PBEsol ΔSCF on r²SCAN+rVV10 geometries predicts that an O atom (bonded to O and Si of the surface) of reacted atomic O (turned into HO2 (with OH from the slab, on Si)) on α-quartz SiO₂(101̄0) (vicinal silanol density 7.6 nm⁻²) (adsorbed at an areal density of 0.76/nm²) (remark: its lab check passed, but had no case like this; other products may be lower; less sure, as electrons probably drifted into a level that the hole pulls down) has an O 1s binding energy (referenced to the vacuum level of the adsorbate-free surface, calibrated to one measured line) of 539.41 eV and an O 1s CLS relative to the substrate component of 1.33 eV.
HSE06 ΔSCF on r²SCAN+rVV10 geometries predicts that an O atom (bonded to C, and to Hf of the surface) of intact adsorbed HCHO on OH-terminated m-HfO₂(1̄11) (terminal OH: 2.3 nm⁻², bridging OH: 2.3 nm⁻²) (adsorbed at an areal density of 0.76/nm²) (remark: its lab check passed, but had no case like this; a bond of the surface opens) has an O 1s binding energy (referenced to the vacuum level of the adsorbate-free surface, calibrated to one measured line) of 535.78 eV and an O 1s CLS relative to the substrate component of 0.58 eV.